Calculated properties

| compound | case | method | remark | isotropic S-33 hyperfine coupling of the atom with the most spin (charge state +5) [MHz] |
|---|---|---|---|---|
| O vacancy with added S near the amorphous Al$_2$O$_3$/amorphous In$_3$GaZn$_2$O$_8$ interface | in the amorphous In$_3$GaZn$_2$O$_8$, 0.4 Å away from interface 1 | DFT-HSE06 | one site in one model; the passivant doesn't stay bonded at the defect; its depth differs with its charge; this method missed its lab check | 32.3 |